DFT results

1. gas-phase dissociative ionization e⁻ + Si(iPr)Cl2 → Si(iPr)Cl⁺ + Cl + 2 e⁻: B2GP-PLYP-D3(BJ)//ωB97X-D3(BJ) (remark: not checked against measurements) thermodynamic threshold energy at 0 K 11.50 eV
2. O vacancy capturing one H in amorphous Ga-Zn-O (Ga:Zn = 1:5), charge 0, with H bonded to Zn at 1.74 Å, Zn at 1.80 Å, Ga at 2.15 Å, and 2.55 Å from the nearest O: DFT-r2SCAN (remark: a learned potential made the glass) Bader net charge on hydrogen -0.45 e